| crystal | space group | functional | result | measured |
|---|---|---|---|---|
| Mg2ZnP2 | P3m1 | LAK | crystallographic density Dx 3.16 g/cc; formation energy ΔEcp relative to the most competing phases 41 meV atom⁻¹ | - |
| pyrochlore Bi₂Ru₂O₇ | - | r²SCAN | crystallographic density Dx 8.82 g/cc; formation energy ΔEcp relative to the most competing phases 8 meV atom⁻¹; atomisation energy per atom 4.59 eV per atom; electronic DOS g(EF) 0.24 per eV per atom | - |
| CaLuMn₄Si₄ | P4/mmm, tetragonal | r²SCAN | crystallographic density Dx 5.43 g/cc; formation energy ΔEcp relative to the most competing phases 21 meV atom⁻¹; atomisation energy per atom 4.33 eV per atom; electronic DOS g(EF) 0.55 per eV per atom | - |
| Mn₃(AsO₄)₂ | P2₁/c, monoclinic | r2SCAN+U | crystallographic density Dx 4.29 g/cc; formation energy ΔEcp relative to the most competing phases 10 meV atom⁻¹ | - |
| NaRhPb2 | Cmcm | revTPSS | crystallographic density Dx 9.59 g/cc; electronic DOS g(EF) 0.54 per eV per atom | - |
| BaSiO₃ | P2₁/c, monoclinic | r²SCAN | crystallographic density Dx 4.59 g/cc; formation energy ΔEcp relative to the most competing phases 25 meV atom⁻¹; atomisation energy per atom 6.26 eV per atom | BaSiO3 (monoclinic): density 4.4 g/cm³ |
| RbAg₃Te₂ | C2/m, monoclinic | r²SCAN | crystallographic density Dx 6.33 g/cc; formation energy ΔEcp relative to the most competing phases -18 meV atom⁻¹; atomisation energy per atom 2.79 eV per atom | - |
| Mn₂Sn₃O₈ | P6₃mc, hexagonal | r2SCAN+U | crystallographic density Dx 5.92 g/cc; formation energy ΔEcp relative to the most competing phases 52 meV atom⁻¹ | - |
| CaPb₇ | Fm-3m, cubic | r²SCAN | crystallographic density Dx 10.11 g/cc; formation energy ΔEcp relative to the most competing phases 19 meV atom⁻¹; atomisation energy per atom 2.91 eV per atom; electronic DOS g(EF) 0.41 per eV per atom | - |
| KCo₂Se₂ | I4/mmm, tetragonal | r²SCAN | crystallographic density Dx 5.01 g/cc; formation energy ΔEcp relative to the most competing phases 45 meV atom⁻¹; atomisation energy per atom 3.68 eV per atom | - |
| Sr₅Cr₃F₁₉ | P1, triclinic | r²SCAN | crystallographic density Dx 4.29 g/cc; formation energy ΔEcp relative to the most competing phases 4 meV atom⁻¹; atomisation energy per atom 5.08 eV per atom | - |
| Ta2O3(TeO3)2 | P21/c | r²SCAN | crystallographic density Dx 6.51 g/cc; formation energy ΔEcp relative to the most competing phases -7 meV atom⁻¹; atomisation energy per atom 5.71 eV per atom | - |
| cubic KAlO₂ | - | r²SCAN | crystallographic density Dx 2.56 g/cc; formation energy ΔEcp relative to the most competing phases 80 meV atom⁻¹; atomisation energy per atom 5.26 eV per atom | - |
| La2Ni | C2/m | r²SCAN | crystallographic density Dx 6.59 g/cc; formation energy ΔEcp relative to the most competing phases 17 meV atom⁻¹; atomisation energy per atom 4.36 eV per atom; electronic DOS g(EF) 0.91 per eV per atom | - |
| Ca₂TaMoO₆ | P2₁/c, monoclinic | r2SCAN+U | crystallographic density Dx 6.14 g/cc; formation energy ΔEcp relative to the most competing phases -35 meV atom⁻¹ | - |
| NbMnP | Pnma, orthorhombic | r²SCAN | crystallographic density Dx 7.34 g/cc; formation energy ΔEcp relative to the most competing phases -68 meV atom⁻¹; atomisation energy per atom 5.21 eV per atom; electronic DOS g(EF) 0.51 per eV per atom | - |
| Ni₆Ge₂B | P-62m, hexagonal | r²SCAN | crystallographic density Dx 8.82 g/cc; formation energy ΔEcp relative to the most competing phases -5 meV atom⁻¹; atomisation energy per atom 4.93 eV per atom; electronic DOS g(EF) 0.48 per eV per atom | - |
| half-Heusler MgPtSb | F-43m, cubic | r²SCAN | crystallographic density Dx 9.09 g/cc; formation energy ΔEcp relative to the most competing phases -101 meV atom⁻¹; atomisation energy per atom 4.10 eV per atom; electronic DOS g(EF) 0.40 per eV per atom | - |
| TiCoPt | P4/nmm, tetragonal | r²SCAN | crystallographic density Dx 11.60 g/cc; formation energy ΔEcp relative to the most competing phases 91 meV atom⁻¹; atomisation energy per atom 5.61 eV per atom; electronic DOS g(EF) 0.50 per eV per atom | - |
| rhombohedral YOF | R-3m, rhombohedral | r²SCAN | crystallographic density Dx 5.23 g/cc; formation energy ΔEcp relative to the most competing phases -28 meV atom⁻¹; atomisation energy per atom 6.82 eV per atom | density 5.23 g/cm³ (rhombohedral, powder, X-ray density, X-ray diffraction) |
| MgB2C2 | Pnnm | r²SCAN | crystallographic density Dx 2.53 g/cc; formation energy ΔEcp relative to the most competing phases -113 meV atom⁻¹; atomisation energy per atom 6.09 eV per atom | - |
| MgNiGe2O6 | R3 | r2SCAN+U | crystallographic density Dx 5.57 g/cc; formation energy ΔEcp relative to the most competing phases 16 meV atom⁻¹ | - |
| LiIO₄·3H₂O | P6₃mc, hexagonal | r2SCAN+rVV10 | crystallographic density Dx 2.92 g/cc; formation energy ΔEcp relative to the most competing phases 58 meV atom⁻¹; atomisation energy per atom 3.41 eV per atom | - |
| theta-Al₂O₃ | - | r²SCAN | crystallographic density Dx 3.62 g/cc; formation energy ΔEcp relative to the most competing phases 21 meV atom⁻¹; atomisation energy per atom 6.43 eV per atom | density 3600 kg/m³ (θ, approximate value); Al2O3 (phase not stated): cohesive energy 6.386 eV per atom (heats of formation) |